Computed values

crystal & symmetry & method & formation enthalpy [eV/atom] \\
\hline
cubic Co12Ni10GeB6 & Fm-3m, No. 225 & r2SCAN & -0.09 \\